According to GFN1-xTB (tight binding), SnSi$_{5}$C$_{6}$ (P3m1, #156) (+2% [0001] uniaxial strain, lateral dimensions fixed) has a total energy per atom referenced to zero strain of 6.058 meV atom⁻¹ and a uniaxial stress (+ tensile, − compressive) of 8.169 GPa.
At the SCAN level, a 2D sheet of PdTaNbS$_{6}$ (uniaxial strain ε$_{xx}$ = +6%, x ∥ shortest lattice vector) shows an ionization energy of 6.10 eV.
According to PBE, LiZrTa (P6$_{3}$/mmc, #194) has an E$_{f}$ of 0.34 eV/atom.
According to PBE, Ni$_{3}$Ga$_{2}$Sb$_{2}$ (C2/m, #12) has an E$_{f}$ of -0.24 eV/atom.